ordered Sc0.25Ga0.5Al0.25N (Cmmm), point defect Fe_Ga, site fraction 1/8 by LDA => total spin magnetic moment of the cell 1 μ_B, maximum local spin moment 0.969 μ_B
YAuAgAl (F-43m) by PBEsol => bulk modulus B_0 105 GPa